Simulation summary

compound	theory	remark	result	lab value
Ru7B3(0001) (P6_3mc) deposited on BN(0001) (P6_3/mmc)	r²SCAN+rVV10	-	shortest distance across 2.29 Å; interface dipole 1.12 eV	-
Ta(110) (Im-3m) deposited on TaN(11-20) (P-62m)	r²SCAN+rVV10	-	shortest distance across 2.03 Å	-
Ag3Cr on a-SiO2	r²SCAN with HSE06 band edges	a learned potential made the glass; doubtful	hole barrier 5.20 eV	-
Hf2Ni on ZnSe(001)	r²SCAN with HSE06 band edges	this method failed its lab check	electron barrier 0.97 eV; hole barrier 1.32 eV	-
TiTe contact to ZnO(0001)	r²SCAN	-	interface energy -4.21 J/m²	-
P-3m1 Ge2As2Te5(0001) on I4/mmm Sr4P2O(001)	r²SCAN+rVV10 with HSE06 band edges	-	valence offset (film less substrate) 0.30 eV; conduction offset (film less substrate) -1.15 eV	-
Ge/Si on Ge(001)	HSE06 + SOC	-	electron barrier from the first layer into the second -0.769 eV; hole barrier from the first layer into the second 0.522 eV; computed first layer's gap 0.716 eV; computed second layer's gap 0.469 eV	the interface of Si with Ge: conduction band offset 0.24 eV (in size, 298 K, n-Ge on p-Si heterojunction, capacitance-voltage), valence band offset 0.4 eV (Ge's edge is the higher, (111) face, approximate; Ge vacuum-deposited on cleaved Si(111) 2x1, photoemission yield spectroscopy)
Fm-3m ZrN(100) on R32 Ni3S2(10-11)	r²SCAN+rVV10	-	work of separation 2.03 J/m²; shortest distance across 1.95 Å; contact potential -2.61 eV	-
KTa0.75Nb0.25O3/SrZrO3 on PrScO3(001)	a dielectric-dependent hybrid + SOC	-	hole barrier from the first layer into the second 0.457 eV; computed first layer's gap 3.356 eV; computed second layer's gap 5.876 eV	-
Al0.25In0.75P/Ga0.625Al0.375As heterojunction (substrate: GaAs(001))	HSE06 + SOC	-	electron barrier from the first layer into the second 0.124 eV; hole barrier from the first layer into the second -0.314 eV; computed first layer's gap 2.002 eV; computed second layer's gap 1.812 eV	-
MgPd contact to SiGe(110)	r²SCAN with HSE06 band edges	this method failed its lab check	electron barrier 0.71 eV; hole barrier 0.33 eV	-
RuAl(110) on BN(110) (zinc blende structure)	r²SCAN+rVV10	-	spacing 1.91 Å	-